Computed values

According to BEEF-vdW, Mg5Y [P6/mmm] has a heat of formation of 0.01 eV per atom.
At the HSE level, FePtNi14 [Amm2] (-2.25% biaxial strain in the (100) plane) shows a net spin moment of 0.93 Bohr magnetons per atom.
According to PBEsol+D3(BJ), Cs2Ba2PAs [P4mm] has a heat of formation of -0.76 eV per atom.
At the HSE level, Rb2NiCl5 [I4mm] shows an elastic stiffness constant C44 of 6.55 GPa, a maximum local spin moment of 0.963 Bohr magnetons, a Hill-averaged Poisson ratio of 0.285, a longitudinal wave speed cL in a polycrystal of 2.635 km s⁻¹, a polycrystalline transverse sound velocity of 1.444 km s⁻¹ and a Debye temperature (elastic) of 152.7 K.
According to GGA-PBEsol, BaHSeI [P6_3mc] has an average volume per atom of 33.9 A^3/atom.
According to GGA-PBEsol, Al3Cu4 [I4/mmm] (under uniaxial strain of -1% in the [001] direction) has a D(E) averaged from about 0.2 eV below to about 0.2 eV above EF of 0.192 states/eV per atom and a ΔE vs. the undeformed cell of 0.574 meV/atom.
At the MVS level, YScTi2V2Ir4 [C222] (-4.5% biaxial strain in the (001) plane, other dimensions held) shows a calculated band gap of 0.00 eV.
At the HSE level, PtAlIn [P4/nmm] shows an average volume per atom of 19.4 A^3/atom.
According to HSE, Ta3MoC4 [R-3m] has an average volume per atom of 10.8 A^3/atom.
According to GFN1-xTB (tight binding), SnGe11 [C222] has a polycrystalline transverse sound velocity of 2.531 km s⁻¹ and a Debye temperature (elastic) of 288.2 K.
At the HSE level, Pb2Cd4Se3Te3 [Cm] shows an a of 7.536 Å, a unit-cell edge length b of 13.52 Å, a cell parameter along the c axis of 8.758 Å, a calculated density of 6.054 g cm⁻³, an average nearest-neighbour interatomic distance of 2.782 Å and a β angle of the conventional unit cell of 114.2 °.
At the vdW-DF2 level, carbon diselenide (CSe2) [Pa-3] (at 1.5 GPa) shows an average volume per atom of 28.8 A^3/atom.